Simulation summary

At the r2SCAN+rVV10 level, C$_{12}$H$_{16}$Cu$_2$N$_8$ (Fdd2, No. 43) shows a V$_{zz}$(Cu) of 6.90 ×10²¹ V/m², an electric field gradient asymmetry η at the copper nucleus of 0.86, a Cu quadrupolar coupling constant C$_Q$ (absolute value) of 36.7 MHz and a highest Cu NQR frequency of 20.5 MHz.

At the r²SCAN level, Ti$_2$CSe (P6$_3$/mmc, No. 194) shows a V$_{zz}$(Se) of 5.26 ×10²¹ V/m² and an electric field gradient asymmetry η at the selenium nucleus of 0.00.

At the r²SCAN level, Cr$_2$Pd$_6$Pt (Fmmm, No. 69) shows a V$_{zz}$(Cr) of 2.33 ×10²¹ V/m², an electric field gradient asymmetry η at the chromium nucleus of 0.18, a Cr quadrupolar coupling constant C$_Q$ (absolute value) of 8.45 MHz and a highest Cr NQR frequency of 4.25 MHz.

According to r²SCAN, Ba2Pd17 (R-3m) has a V$_{zz}$(Ba) of 2.82 ×10²¹ V/m², an electric field gradient asymmetry η at the barium nucleus of 0.00, a Ba quadrupolar coupling constant C$_Q$ (absolute value) of 16.1 MHz and a highest Ba NQR frequency of 8.06 MHz.